First-principles data

Heusler ZrRu2Sn, neutral antisite ruthenium on the tin sublattice (Ru_Sn), 32-atom cell / HSE06 hybrid DFT (remark: doubtful: the average over energy may be far from the value at the Fermi level itself, and can even change the other way) / density of states within about 0.4 eV of the Fermi level: 0.041 states/eV per atom
MgLaZnIn2 (I-4m2), indium-site silver (Ag_In), 1 in 10 / HSE06 hybrid DFT / substitution energy: 0.4 eV
N2S3Cl2 (P21), two-dimensional structure, 2 layers / HSE06+D3 / calculated band gap: 2.5 eV
SrTe2 (C2/c) / HSE06 hybrid DFT / calculated band gap: 0.7 eV